Calculated properties

Formula; Space group; System; Method; Remark; A(¹³C) principal value (smallest in magnitude) [MHz]; ¹³C hyperfine principal value A2 (intermediate in magnitude) [MHz]; Principal ¹³C hyperfine coupling constant of largest magnitude [MHz]; Core polarisation term of the ¹³C isotropic HFCC [MHz]
monoclinic ZrO₂; -; Sr_Zr–C_O, charge -1, spin 1/2, on the O site with 3 Zr at a mean 2.09 Å, about C1 symmetry, nucleus: C with 1 O at 1.44 Å and 2 Zr at 2.16 to 2.27 Å, part of the defect and with the most spin; DFT-HSE06; -; 6.44; 14.1; 195; -70.6
3C-SiC; #216; C_Si–B_Si, 3C polytype, charge 0, spin 1/2, about Cs symmetry, nucleus: C with 1 B at 1.64 Å and 3 Si at 1.90 to 1.91 Å, 3.18 Å from the atom with the most spin, mean of 2 alike; DFT-HSE06; -; 5.80; 6.01; 14.7; -2.75
C; Fd-3m; S on C's site, charge +1, spin 1/2, about C3v symmetry, nucleus: C with 3 C at 1.52 to 1.53 Å and 1 S at 1.82 Å, 1.82 Å from the atom with the most spin; DFT-HSE06; -; 170; 170; 220; -16.5
bixbyite In2O3; Ia-3; C on O's site next to Sn on In's site, charge 0, spin 1/2, on the In site with 6 O at a mean 2.18 Å, about C1 symmetry, nucleus: C with 1 Sn at 2.12 Å and 3 In at 2.15 to 2.40 Å, part of the defect and with the most spin; DFT-HSE06; -; -0.32; 0.64; 174; -68.8
Ge; -; v_Ge–C_Ge, at the measured lattice, charge -1, spin 1/2, about Cs symmetry, nucleus: C with 3 Ge at 1.99 to 2.00 Å, part of the defect and with the most spin; DFT-HSE06; sensitive to the k-mesh; 44.9; 44.9; 205; -65.1